Simulation summary

GePtS2Se2 (P3m1, No. 156) by optB88-vdW (remark: doubtful: the average over energy may be far from the value at the Fermi level itself, and can even change the other way) -> DOS near EF (about ±0.4 eV) 0.180 states/eV per atom
In4Al2N5P (Cm), +1.2% biaxial strain in the (001) plane by GGA-PBEsol -> DOS near EF (about ±0.4 eV) 0.060 states/eV per atom, total energy per atom referenced to zero strain 3.119 meV/atom, mean biaxial stress (tension positive) 2.858 GPa
Ag2Co2AlGaO6 (Pmm2, No. 25), biaxially strained by +2.4% in the (001) plane by r²SCAN (remark: not the ground state) -> DOS near EF (about ±0.4 eV) 0.197 states/eV per atom, spin polarization ratio near the Fermi energy -85.43 %, largest local magnetic moment (spin contribution) 2.484 Bohr magnetons
δ-MoN (P63mc), +2% biaxial strain in the (0001) plane by LDA -> DOS near EF (about ±0.4 eV) 0.384 states/eV per atom, total energy per atom referenced to zero strain 14.87 meV/atom, mean biaxial stress (tension positive) 11.93 GPa